First-principles data

1. Ta3AlC2 MAX phase, neutral C vacancy, carbon chemical potential at its upper limit: r²SCAN defect formation enthalpy ΔHf 1.74 eV
2. tetragonal HfTaC2 [I41/amd, #141], neutral C vacancy, carbon chemical potential at its upper limit: r²SCAN defect formation enthalpy ΔHf 1.08 eV
3. LiNiNbO4 [P4322], neutral O vacancy, O-rich: r2SCAN+U defect formation enthalpy ΔHf 5.54 eV
4. orthorhombic Ca3Au2Bi2 [Cmmm, #65], neutral Bi vacancy, bismuth chemical potential at its upper limit: r2SCAN+rVV10 defect formation enthalpy ΔHf 1.52 eV
5. Sc6N5 [C2/m], neutral N vacancy, N-rich: r²SCAN defect formation enthalpy ΔHf 4.65 eV
6. orthorhombic Ba2MgTe3 [Pnma, #62], neutral Te vacancy, tellurium chemical potential at its upper limit: r2SCAN+rVV10 defect formation enthalpy ΔHf 3.76 eV
7. rhombohedral Pb3CdSe4 [R-3m, #166], neutral Se vacancy, selenium chemical potential at its upper limit: r²SCAN defect formation enthalpy ΔHf 2.48 eV
8. ZnWO4 [P2/c], neutral O vacancy, O-rich: r²SCAN defect formation enthalpy ΔHf 5.24 eV
9. Pr5UN6 [C2/m], neutral N vacancy, N-rich: r2SCAN+rVV10 defect formation enthalpy ΔHf 3.90 eV
10. orthorhombic BiSbSe3, neutral Sb vacancy, antimony chemical potential at its upper limit: r2SCAN+rVV10 defect formation enthalpy ΔHf 2.15 eV
11. trigonal Sc4In2O9 [P-3c1, #165], neutral O vacancy, oxygen chemical potential at its upper limit: r²SCAN defect formation enthalpy ΔHf 5.14 eV
12. triclinic Mg2Zr5O12 [P-1, #2], neutral O vacancy, oxygen chemical potential at its upper limit: r²SCAN defect formation enthalpy ΔHf 6.48 eV
13. orthorhombic LiTmSiO4 [Pnma, #62], neutral O vacancy, oxygen chemical potential at its upper limit: r²SCAN defect formation enthalpy ΔHf 6.00 eV
14. rutile FeF2, neutral Fe vacancy, iron chemical potential at its upper limit: r2SCAN+U defect formation enthalpy ΔHf 3.16 eV
15. Be2GeO4 [R-3], neutral O vacancy, O-rich: r²SCAN defect formation enthalpy ΔHf 4.65 eV
16. tetragonal AgAlSnS4 [I-4, #82], neutral S vacancy, sulfur chemical potential at its upper limit: r²SCAN defect formation enthalpy ΔHf 2.06 eV
17. rhombohedral MnGe2Se4 [R-3m, #166], neutral Ge vacancy, germanium chemical potential at its upper limit: r²SCAN defect formation enthalpy ΔHf 1.14 eV
18. tetragonal Sc3Mg3Pt2 [P4/mmm, #123], neutral Mg vacancy, magnesium chemical potential at its upper limit: r²SCAN defect formation enthalpy ΔHf 0.96 eV
19. trigonal Mn4Ta2O9 [P-3c1, #165], neutral O vacancy, oxygen chemical potential at its upper limit: r²SCAN defect formation enthalpy ΔHf 5.62 eV
20. full-Heusler Ni2TiIn, neutral Ni vacancy, nickel chemical potential at its upper limit: r²SCAN defect formation enthalpy ΔHf 0.71 eV
21. rhombohedral ordered Hf0.5Zr0.5N [R-3m, #166], neutral N vacancy, nitrogen chemical potential at its upper limit: r²SCAN defect formation enthalpy ΔHf 3.48 eV
22. tetragonal YPtIn5 [P4/mmm, #123], neutral Y vacancy, yttrium chemical potential at its upper limit: r²SCAN defect formation enthalpy ΔHf 1.75 eV
23. pyrochlore Y2Hf2O7 [Fd-3m], neutral O vacancy, O-rich: r²SCAN defect formation enthalpy ΔHf 4.84 eV
24. monoclinic ZrTeSe [P21/m, #11], neutral Zr vacancy, zirconium chemical potential at its upper limit: r2SCAN+rVV10 defect formation enthalpy ΔHf 5.14 eV